Computed values

Formula; Functional; Remark; Solute segregation energy from the preferred site in bulk rhodium (negative for binding) [eV]
ruthenium diffusion along the Σ=5 (001) twist boundary of face-centred cubic Rh; DFT (PBEsol); "the same calculation in r2SCAN missed its lab check; not relaxed in its magnetic state"; -0.07